DFT results

Hf2Sn2Se5S in Pmn21 | r²SCAN | mass density 6.13 g/cm^3 | ΔE vs. competing phases 17 meV per atom | atomization energy per atom 4.62 eV atom⁻¹